Computed values

According to optB88-vdW, the (001) surface plane of Hf₈Al (I4/mmm) (6.4 Å thick layer) has a density of states within about 0.2 eV of the Fermi level of 1.120 states/eV per atom.
At the DFT-HSE06 level, LaRhIn (P6̄2m) shows a density of states within about 0.2 eV of the Fermi level of 0.593 states/eV per atom.